- BiCu2InTe4 [#82]: r2SCAN+rVV10 heat of formation -0.2 eV atom⁻¹